## GeSe$_{2}$ in the amorphous state, one Kr atom
transition-state theory on r2SCAN+rVV10 results
remark: not checked against measurements; a learned potential made the glass; uncertain by an order of magnitude or more; a real film may be far more permeable; in some cells one of the path's saddles is unconfirmed, so the barrier may be too low
log10 permeability in mol/(m s Pa) at 25 °C (dilute-gas limit, median of 5 cells): -29.9
log10 permeability in mol/(m s Pa) at 200 °C (dilute-gas limit, median of 5 cells): -24.0
log10 permeability in mol/(m s Pa) at 400 °C (dilute-gas limit, median of 5 cells): -21.0

## Na$_{2}$Si$_{2}$O$_{5}$ in the amorphous state, one H2 molecule, at one cell's bottleneck, in a ring of 2 Na, 5 Si and 7 O atoms, centred 1.1 Å from the nearest atom of the undisturbed glass, closest contact H to O 2.15 Å
transition-state theory on r2SCAN+rVV10 results
remark: not checked against measurements; a learned potential made the glass; bonds of the glass change; one of the path's saddles is unconfirmed, so the barrier may be too low; uncertain by an order of magnitude or more; a real film may be far more permeable
log10 permeability coefficient (mol m⁻¹ s⁻¹ Pa⁻¹) for that cell at 25 °C, dilute gas: -21.8
log10 permeability coefficient (mol m⁻¹ s⁻¹ Pa⁻¹) for that cell at 200 °C, dilute gas: -18.6
log10 permeability coefficient (mol m⁻¹ s⁻¹ Pa⁻¹) for that cell at 400 °C, dilute gas: -17.0

## ZrSiO$_{4}$ in the amorphous state, one Ne atom, at one cell's bottleneck, in a ring of 2 Zr, 3 Si and 5 O atoms, centred 1.86 Å from the nearest atom of the undisturbed glass, closest contact Ne to O 2.29 Å
transition-state theory on r2SCAN+rVV10 results
remark: not checked against measurements; a learned potential made the glass; uncertain by an order of magnitude or more; a real film may be far more permeable
log10 permeability coefficient (mol m⁻¹ s⁻¹ Pa⁻¹) for that cell at 25 °C, dilute gas: -34.2
log10 permeability coefficient (mol m⁻¹ s⁻¹ Pa⁻¹) for that cell at 200 °C, dilute gas: -26.6
log10 permeability coefficient (mol m⁻¹ s⁻¹ Pa⁻¹) for that cell at 400 °C, dilute gas: -22.8
log10 permeability coefficient (mol m⁻¹ s⁻¹ Pa⁻¹) for that cell at 900 °C, dilute gas: -18.9

## SnO$_{2}$ in the amorphous state, one He atom, at one cell's bottleneck, in a ring of 4 Sn and 4 O atoms, centred 1.54 Å from the nearest atom of the undisturbed glass, closest contact He to O 1.95 Å
transition-state theory on r2SCAN+rVV10 results
remark: not checked against measurements; a learned potential made the glass; bonds of the glass change; uncertain by an order of magnitude or more; a real film may be far more permeable
log10 permeability coefficient (mol m⁻¹ s⁻¹ Pa⁻¹) for that cell at 25 °C, dilute gas: -39.8
log10 permeability coefficient (mol m⁻¹ s⁻¹ Pa⁻¹) for that cell at 200 °C, dilute gas: -30.0
log10 permeability coefficient (mol m⁻¹ s⁻¹ Pa⁻¹) for that cell at 400 °C, dilute gas: -25.1

## non-crystalline SiO$_{2}$ of normal mass density from a bond-switching simulation, one HCl molecule
transition-state theory on r2SCAN+rVV10 results
remark: not checked against measurements; the glass is a bond-switching model; may hold only below about 10^5 Pa; uncertain by an order of magnitude or more; a real film may be far more permeable; in some cells the gas only turns or shifts at the saddle, or the top is approximate, as no saddle converged
log10 permeability in mol/(m s Pa) at 25 °C (dilute-gas limit, median of 5 cells): -33.5

## TiSi$_{2}$O$_{6}$ in the amorphous state, one HCl molecule, at one cell's bottleneck, in a ring of 2 Ti, 4 Si and 6 O atoms, centred 1.8 Å from the nearest atom of the undisturbed glass, closest contact H to O 2.14 Å
transition-state theory on r2SCAN+rVV10 results
remark: not checked against measurements; a learned potential made the glass; for the intact gas, which may also react with the glass; uncertain by an order of magnitude or more; a real film may be far more permeable
log10 permeability coefficient (mol m⁻¹ s⁻¹ Pa⁻¹) for that cell at 200 °C, dilute gas: -30.7
log10 permeability coefficient (mol m⁻¹ s⁻¹ Pa⁻¹) for that cell at 400 °C, dilute gas: -26.1
log10 permeability coefficient (mol m⁻¹ s⁻¹ Pa⁻¹) for that cell at 900 °C, dilute gas: -21.4

## borosilicate glass (BSG) with 4 B atoms per 15 Si atoms (Si$_{30}$B$_{8}$O$_{72}$ cell), one triplet O2 molecule
transition-state theory on r2SCAN+rVV10 results
remark: not checked against measurements; the glass is a bond-switching model; the search can miss sites where the gas takes an electron or reacts; uncertain by an order of magnitude or more; a real film may be far more permeable
log10 permeability in mol/(m s Pa) at 25 °C (dilute-gas limit, median of 5 cells): -24.1
log10 permeability in mol/(m s Pa) at 200 °C (dilute-gas limit, median of 5 cells): -20.7
log10 permeability in mol/(m s Pa) at 400 °C (dilute-gas limit, median of 5 cells): -19.0
log10 permeability in mol/(m s Pa) at 900 °C (dilute-gas limit, median of 5 cells): -17.1

## amorphous GeO2, one NH3 molecule
transition-state theory on rev-vdW-DF2 on r2SCAN+rVV10 geometries results
remark: not checked against measurements; a learned potential made the glass; uncertain by an order of magnitude or more; a real film may be far more permeable; in some cells a lower path may be missing, or one of the path's saddles is unconfirmed, so the barrier may be too low
log10 permeability in mol/(m s Pa) at 200 °C (dilute-gas limit, median of 5 cells): -18.1
log10 permeability in mol/(m s Pa) at 400 °C (dilute-gas limit, median of 5 cells): -17.3

## Sc$_{2}$O$_{3}$ in the amorphous state, one triplet O2 molecule, at one cell's bottleneck, in a ring of 4 Sc and 4 O atoms, centred 1.84 Å from the nearest atom of the undisturbed glass, closest contact O to O 2.08 Å
transition-state theory on r2SCAN+rVV10 results
remark: not checked against measurements; a learned potential made the glass; bonds of the glass change; the search can miss sites where the gas takes an electron or reacts; for the intact gas, which may also react with the glass; the gas is partly an ion, which semilocal DFT favours; some of the gas's spin passes to the glass; a lower path may be missing; uncertain by an order of magnitude or more; a real film may be far more permeable
log10 permeability coefficient (mol m⁻¹ s⁻¹ Pa⁻¹) for that cell at 25 °C, dilute gas: -86.9
log10 permeability coefficient (mol m⁻¹ s⁻¹ Pa⁻¹) for that cell at 200 °C, dilute gas: -60.8
log10 permeability coefficient (mol m⁻¹ s⁻¹ Pa⁻¹) for that cell at 400 °C, dilute gas: -47.5

## amorphous SiOCN with 11 at.% H (Si$_{40}$O$_{40}$N$_{18}$C$_{10}$H$_{14}$ model), one Ne atom, at one cell's bottleneck, in a ring of 8 Si, 2 C, 1 N and 5 O atoms, centred 2.07 Å from the nearest atom of the undisturbed glass, closest contact Ne to H 2.28 Å
transition-state theory on r2SCAN+rVV10 results
remark: not checked against measurements; the glass is a bond-switching model; uncertain by an order of magnitude or more; a real film may be far more permeable
log10 permeability coefficient (mol m⁻¹ s⁻¹ Pa⁻¹) for that cell at 25 °C, dilute gas: -19.8
log10 permeability coefficient (mol m⁻¹ s⁻¹ Pa⁻¹) for that cell at 200 °C, dilute gas: -17.5
log10 permeability coefficient (mol m⁻¹ s⁻¹ Pa⁻¹) for that cell at 400 °C, dilute gas: -16.3

## amorphous As2Se3, one HF molecule
transition-state theory on PBE0-D3(BJ) on r2SCAN+rVV10 geometries results
remark: not checked against measurements; a learned potential made the glass; may hold only below about 10^3 Pa; uncertain by an order of magnitude or more; a real film may be far more permeable; in some cells a lower path may be missing, or the gas only turns or shifts at the saddle
log10 permeability in mol/(m s Pa) at 25 °C (dilute-gas limit, median of 5 cells): -19.4